{"formula": "oxygen on Al_ML/Ta(110)", "xc": "the mean of r²SCAN and BEEF-vdW", "O adsorption energy at 1/4 ML [eV]": -4.42, "upright O vibration at 1/4 ML [cm⁻¹]": 338, "energy of swapping the top two layers under oxygen [eV/atom]": 0.45}
{"formula": "B-doped a-Zr0.50Si0.50/Si contact (sample 3, dopant on Si site 1 in plane 2, with 4 Si neighbors)", "xc": "r²SCAN (VASP, relaxed, k points: 4)", "segregation energy from the bulk [eV]": -0.656, "shift of the electron barrier [eV]": 0.342, "volume added by the dopant [Å³]": -12.7}
{"formula": "O* on strained Sc(0001) (ε = -4%)", "xc": "r²SCAN (our DFT code)", "O adsorption energy at 1/4 ML [eV]": -6.58, "O adsorption energy from 1/4 to 1/2 ML [eV]": -6.63, "O adsorption energy from 1/2 to 1 ML [eV]": -6.72, "change in work function at 1/4 ML [eV]": -0.03, "upright O vibration at 1/4 ML [cm⁻¹]": 335}
{"formula": "Sb substituting for Si in atomic layer 1 of the interface between amorphous Ti0.50Si0.50 and Si (site 3, coordinated by 4 Ti and 2 Si, sample 7)", "xc": "PET-MAD (a learned potential, unrelaxed)", "segregation energy from the bulk [eV]": -0.722}
{"formula": "Ru(10-13) GB in a 2× supercell with one S_Ru at the expanded site and another at the compressed site", "xc": "PET-MAD (a learned potential, grain ang: 18, relaxed ang: 12)", "segregation energy per defect [eV]": -0.0241, "excess volume [Å]": 0.771}
{"formula": "S for Ge in plane 1 (site 3, with 4 Ti, 1 Ge and 1 Si as neighbours) at a contact of amorphous Ti0.62(Si,Ge)0.38 on Si0.5Ge0.5, sample 4", "xc": "PET-MAD (a learned potential, unrelaxed)", "segregation energy from the bulk [eV]": -1.70}
{"formula": "aluminum replacing silicon at site 2 (surrounded by 2 Ge and 2 Si) in atomic layer 2 of sample 3 of an amorphous Ti0.50(Si,Ge)0.50 contact on Si0.5Ge0.5", "xc": "r²SCAN", "volume added by the dopant [Å³]": -4.57, "energy left once the dopant is taken out [eV]": 0.0018, "volume change left once the dopant is taken out, in size [Å³]": 0.69}
{"formula": "Σ5(310) grain boundary in Co with B in hole 1 and B in hole 3 and its tight atom taken out", "xc": "PET-OMATPES (a learned potential)", "segregation energy per defect [eV]": -1.53, "boundary energy [J/m²]": -0.775, "excess volume [Å]": 0.975}
{"formula": "insertion of SiF2 into the H3Ge–OSiH3 bond", "xc": "CCSD(T) at the basis limit", "binding energy of the complex [kJ/mol]": 42.78, "insertion barrier [kJ/mol]": -12.54, "reaction energy [kJ/mol]": -251.74}
{"formula": "oxygen on a monolayer of Ti on Os on Ru(0001)", "xc": "PET-MAD (a learned potential)", "O adsorption energy at 1/4 ML [eV]": -6.17, "O adsorption energy from 1/4 to 1/2 ML [eV]": -6.08, "O adsorption energy from 1/2 to 1 ML [eV]": -5.53, "upright O vibration at 1/4 ML [cm⁻¹]": 547}
{"formula": "Σ5(210) GB in Cu with interstitial C at site 2", "xc": "PET-MAD (a learned potential)", "segregation energy per defect [eV]": -0.586, "boundary energy [J/m²]": 0.314, "excess volume [Å]": 0.659}
{"formula": "Σ5(210) boundary in rhodium containing a tight-site vacancy and sulfur in interstice 1", "xc": "PET-MAD (a learned potential)", "segregation energy per defect [eV]": -1.97, "excess volume [Å]": 0.829}